Calculated properties

According to rev-vdW-DF2, trigonal Pt₂Sn₂TiSe₁₀ in P3m1 has an energy of formation of -0.50 eV/atom. According to LDA, rhombohedral NbTlBa₂O₆ in R-3 (remark: doubtful: it includes the strain energy of another functional's geometry) has an energy of formation of -2.71 eV/atom. According to TM, AgAuAl in Amm2 (remark: doubtful: it includes the strain energy of another functional's geometry) has an energy of formation of -0.18 eV/atom. At the AM05 level, tetragonal Ga₄Mn₂Sc in I4/mmm (remark: doubtful: it includes the strain energy of another functional's geometry) shows an energy of formation of -0.33 eV/atom.